At the r²SCAN level, Ca3Pt6SiB2 (space group R-3m) shows a ΔHf of -0.90 eV atom⁻¹.
At the r²SCAN level, Rh5GaB2 (space group Immm) shows an unsigned quadrupole coupling constant (QCC) of B of 0.360 MHz and a position of the highest-frequency peak in the boron NQR spectrum of 0.180 MHz.
At the r²SCAN level, CaLa4Sn15 (space group P4/mmm) shows an average QTAIM charge of Ca of 1.33 e, an average QTAIM charge of La of 1.34 e and an average QTAIM charge of Sn of -0.45 e.
According to r²SCAN, Na2UTiS4 (space group P2/m) has a ΔHf of -1.67 eV atom⁻¹.
According to r²SCAN, ZrPd6Te (space group P4/mmm) has a CIELAB lightness L* of 78, a CIE a* of -2, a CIELAB b* of 0.00 and a C*ab of 2.
At the r²SCAN level, Sr3Pd2O5 (space group Immm) shows a ΔHf of -2.10 eV atom⁻¹.
According to r2SCAN+U, CoPO4 (space group Pna21) has a stiffness coefficient c44 of 7.5 GPa, a stiffness coefficient c55 of 8.1 GPa and a stiffness coefficient c66 of 19.4 GPa.
At the r2SCAN+rVV10 shifted to the HSE06 gap level, C12H9BrN2O (space group P-1) shows a RI at 589 nm (vibration direction 34° from b) of 1.54, a n (λ = 589 nm, E at 22° to a) of 1.96 and an index of refraction at 589 nm for light polarized 41° from the c-axis of 2.24.